DFT results

When Ca2HgO3 (R-3m) is calculated with DFT-r2SCAN, the formation energy from the elements is -2.3 eV per atom.

We ran v2-sregTM on BeMg3TeS3 (Cm) (remark: doubtful) and found that its harmonic average of the effective mass of holes over crystal directions is 0.582 m_0.

We ran HISS on GaNi (Cmcm, orthorhombic) and found that its computed band gap is 0.0 eV.

When CsClBr₆ (R-3m, rhombohedral) is calculated with DFT-PBEsol (remark: doubtful), the volumetric mass density is 3.720 g/cm^3.

When MgGa2TiO6 (R3) is calculated with DFT-HSE06, the atomic volume is 10 Å^3/atom.

When ZnMg₄Se₅ (R3m, rhombohedral) is calculated with DFT-r2SCAN (remark: without LO-TO splitting), the maximum zone-center phonon frequency (no LO-TO splitting) is 336 1/cm.

We ran DFT-HSE06 on Zn₃Cd₃MgTe₇ (R3m, rhombohedral) and found that its computed band gap is 1.8 eV.

We ran DFT-r2SCAN on YMg₆Sr (P4/mmm, tetragonal) (lattice parameters set to CaMg₆Y values) and found that its computed band gap is 0.0 eV.

When Ag₃InAu₄Sr₄ (P1, triclinic) is calculated with DFT-PBEsol, the density of states N(E) averaged over approximately E_F ± 0.4 eV is 0.457 states/eV per atom, the G_VRH is 19.14 GPa, the VRH Young's modulus is 51.80 GPa, the maximum zone-centre vibrational frequency of the computational cell is 150.0 1/cm, the alloy formation enthalpy from the C2/m parent compounds SrAuAg and SrAuIn is 10.29 meV per atom and the Poisson's ratio (Voigt–Reuss–Hill average) is 0.353.

We ran vdW-DF3-opt2 on In₂Mg₆La (P4/mmm, tetragonal) and found that its atomic volume is 25 Å^3/atom.

When CaBi2SnO6 (R3) (+0.5% uniaxial strain along [11-20]) is calculated with AM05, the computed band gap is 3.1 eV.

We ran DFT-r2SCAN on Hg₂Li₂TeSe (C2/m, monoclinic) (remark: without LO-TO splitting) and found that its maximum zone-center phonon frequency (no LO-TO splitting) is 386 1/cm.

We ran DFT (LDA) on Au₂InSb (R-3m, rhombohedral) (uniaxial [1-100] strain of +2.4%) (remark: doubtful: it relaxed to a cell whose proportions differ from the given one's by over 8%) and found that its density of states N(E) averaged over approximately E_F ± 0.2 eV is 0.421 states/eV per atom, its ⟨v_F⟩ is 11.05 10⁵ m/s, its energy relative to the unstrained structure is 2.708 meV per atom and its applied uniaxial stress (σ > 0 for tension) is -1.069 GPa.

We ran DFT-PBEsol on CaBa₄Te₅ (I4/mmm, tetragonal) ((110)-plane biaxial strain: +2.4%) and found that its lowest Γ-point phonon frequency excluding acoustic modes (imaginary reported as negative) is 21.77 1/cm.

We ran DFT-PBEsol on InBi₂TeSe₃Cl (Cm, monoclinic) and found that its formation energy from the elements is -0.5 eV per atom.

We ran DFT-r2SCAN on SnAg₂Ni₂Sb (P4mm, tetragonal) (remark: doubtful) and found that its density of states N(E) averaged over approximately E_F ± 0.2 eV is 0.424 states/eV per atom.